Simulation summary

With HSE06, we obtain for As substituting for Te in a sheet of Sb2Se2Te (14.3% As) a CBM depth below vacuum of 5.77 eV. Calculations on a neutral vacant phosphorus site (Va_P) (site 2 of 2) in In3P2As (#156) (24-atom cell) with PBEsol yield an average nearest-neighbor outward relaxation at the defect site of -0.197 Å and a greatest distance moved by any host atom of 0.513 Å. Calculations on CaSrSTe(11-20) surface (#160) (8.8 Å film) with PBE yield a mean nearest-neighbour distance of 2.864 Å, a geometric slab thickness excluding atomic radii of 7.255 Å and a shortest interatomic distance of 2.741 Å. With r2SCAN, we obtain for a neutral native carbon interstitial (C_i) in Mo2CB (#166) (28-atom cell, from the pure elements) (remark: doubtful: it includes the strain energy of another functional's geometry) a defect formation enthalpy ΔH_f of 2.01 eV.